Simulation summary

Crystal  Space group  System  Method  Result
ZrCaP2  R3m, No. 160  -  r2SCAN  unit-cell parameter a 3.836 Å; cell parameter along the c axis 20.42 Å; D_calc 3.701 g/cm3; mean distance to the closest neighbouring atom 2.722 Å; minimum atomic pair distance r_min 2.659 Å
Mg2VI6  P-1  Br substituting for I (next to 3 Mg), 1 in 24  r2SCAN+D3(BJ)  unit-cell parameter a 4.115 Å; unit cell dimension b 8.346 Å; cell parameter along the c axis 9.287 Å; average distance from the dopant site to its 3 nearest neighbors 2.717 Å; per-atom volume change ΔV/V0 -0.848 %
Be2LiNaP2  P-3m1, No. 164  -  r2SCAN  unit-cell parameter a 3.650 Å; cell parameter along the c axis 8.070 Å
MoWCr2N4  P3m1, No. 156  -  r2SCAN  unit-cell parameter a 2.787 Å; cell parameter along the c axis 21.64 Å